First-principles data

Pt$_{3}$PdGeSi$_{3}$ (Pm) | PBEsol | length of lattice vector a: 5.621 angstrom | b: 3.587 angstrom | c: 6.003 angstrom | β (conventional cell): 90.09 °
intermetallic CuSn$_{4}$ (Ccce) | r²SCAN | length of lattice vector a: 6.318 angstrom | b: 12.08 angstrom | c: 6.298 angstrom | density ρ: 7.442 g/cm³ | mean distance to the closest neighbouring atom: 2.777 angstrom | average distance between Cu and its 8 nearest neighbours: 2.781 angstrom